DFT results

When the reaction C2H3O2* → C2H3O* + O* at a full inhibitor layer of acetic acid (bound by AcOH → C2H3O2* + ½ H2; 7.4 per nm²) on bare W(110) surface (supercell area of 1.48 nm²) is calculated with r2SCAN+rVV10 (remark: this method missed its lab check on layers' densities and losses), the Ea is 2.20 eV.
When the reaction AlCpI* → Al(Cp)* + I* on RhAl(110) is calculated with non-spin-polarized r2SCAN+rVV10//rev-vdW-DF2 (remark: the same calculation in rev-vdW-DF2 missed its lab check; these minima needn't be the lowest), the forward reaction barrier relative to the local minimum directly before the TS is 0.116 eV and the Ea,rev from the local minimum directly following the TS is 1.205 eV.
We ran hybrid DFT (HSE06) on the complex formed by the Si vacancy and a B-for-Si substitution in 4H-carborundum (at the global minimum of its migration energy profile) (remark: a rival form or path lies close; the supercell may bias an open shell's anisotropy; not checked against measurements) and found that its algebraically smallest eigenvalue of Pij, the elastic dipole tensor, in the 0 charge state (positive if the crystal expands) is -36.8 eV, its intermediate principal elastic dipole component, charge 0 (sign convention: positive = expansive) is -15.6 eV and its largest eigenvalue of the defect force-dipole tensor at charge 0 (positive when the defect expands the lattice) is -7.4 eV.
We ran HSE06 (relaxed in HSE06) on H_i in amorphous InGaZnO4 generated with a cooling rate of 270 K/ps (remark: a learned potential made the glass; the activation energy is too high, to judge by measurements) and found that its standard deviation among samples of the long-range migration barrier measured from the deepest site, charge +1 is 0.15 eV.
We ran DFT (r2SCAN) on an O atom (bonded to 4 In; 3.43 Å from the defect) at an O vacancy (charge +2; the missing O was bonded to 3 In and 1 Zn; nearest metals Zn at 2.3 Å, In at 2.3 Å, In at 2.4 Å, In at 2.7 Å and Zn at 3.1 Å) in amorphous oxide with a metal composition of In:Ga:Zn = 10:1:1 (remark: such values missed their lab check; a learned potential made the glass; the sign means little, as η is near 1) and found that its electric quadrupole coupling constant C_Q of the O-17 nucleus is 1.53 MHz and its asymmetry ηQ of the quadrupole coupling tensor is 0.92.
When bis(dimethylamino)dimethylsilane adsorbed on disordered RuO2 layer on Ru(0001), with 3.8 OH per nm² (a model of ruthenium's native oxide) (supercell area of 1.57 nm²) is calculated with transition-state theory on rev-vdW-DF2//r2SCAN+rVV10 (remark: not checked against measurements; includes a change of the surface's moments; includes a rearrangement of the surface; its electronic state is in doubt; one patch of a glass that a learned potential made), the Ea(molecular desorption, 250 °C) in the Arrhenius rate law is 1.17 eV, the log10(k_des/s⁻¹) for molecular desorption at 150 °C is 6.3, the log10(k_des/s⁻¹) for molecular desorption at 250 °C is 8.9, the log10(k_des/s⁻¹) for molecular desorption at 350 °C is 10.7 and the log10(k_des/s⁻¹) for molecular desorption at 450 °C is 12.0.
We ran hybrid DFT (HSE06) on LaNiBN (P4/nmm) (r2SCAN structure) and found that its specific Sharvin conductance, (001) plane is 0.391 ×10¹⁵ S/m², its specific Sharvin conductance, (100) plane is 0.621 ×10¹⁵ S/m², its specific Sharvin conductance, (110) plane is 0.637 ×10¹⁵ S/m², its specific Sharvin conductance, (101) plane is 0.580 ×10¹⁵ S/m² and its specific Sharvin conductance, (111) plane is 0.611 ×10¹⁵ S/m².
When Er-doped rocksalt GaN with 16.7% of the cation sites substituted (zero stress, one Ga40Er8N48 special quasirandom structure (SQS)) is calculated with r2SCAN+rVV10 (remark: not checked against measurements), the a is 4.404 Å.